Ruddlesden-Popper Sr2SnO4 (I4/mmm) by DFT-PBE (remark: doubtful: it includes the strain energy of another functional's geometry) -> formation enthalpy -2.39 eV atom⁻¹
Zn2SiGeN4 (Pc) by MACE-MPA-0 (machine-learned potential) -> formation enthalpy -0.55 eV atom⁻¹
Ca2MgF6 (Immm) by SevenNet-0 (machine-learned potential) -> formation enthalpy -3.69 eV atom⁻¹
Hf₂GeTiO₈ (P4̄2m) by DFT (LDA) (remark: doubtful: it includes the strain energy of another functional's geometry) -> formation enthalpy -3.36 eV atom⁻¹
HfTi₃O₈ (Pmmm) by SevenNet-0 (machine-learned potential) -> formation enthalpy -3.16 eV atom⁻¹
GeO₂ (P6₃/mmc) by DFT-PBEsol -> formation enthalpy -1.57 eV atom⁻¹; vs expt.: GeO2 (phase not stated): formation enthalpy = -580 kJ/mol (298 K)
WMoS6 (Amm2) by rVV10 -> formation enthalpy -0.32 eV atom⁻¹
SnSi₅C₄Ge₂ (Pmm2) by PET-OMat-S (machine-learned potential) -> formation enthalpy 0.28 eV atom⁻¹
In2PSb (P3m1) by PET-OMat-S (machine-learned potential) -> formation enthalpy -0.11 eV atom⁻¹
RuCoVSi6 (P3m1) by DFT-r2SCAN (remark: doubtful: it includes the strain energy of another functional's geometry) -> formation enthalpy -0.25 eV atom⁻¹
BaPbTiO₄ (I4mm) by DFT-r2SCAN -> formation enthalpy -2.71 eV atom⁻¹
ScInAl₂N₄ (Pm) by PET-OMat-S (machine-learned potential) -> formation enthalpy -1.04 eV atom⁻¹